Simulation summary

We ran HSE06 on the (11-20) surface of Cd4ZnSTe4 (R3m) (4.4 Å film) and found that its CBM depth below vacuum is 3.15 eV.
We ran rev-vdW-DF2 on a freestanding sheet of Hf4SnS10 (C2/m, No. 12) (2 layers) and found that its CBM depth below vacuum is 5.70 eV.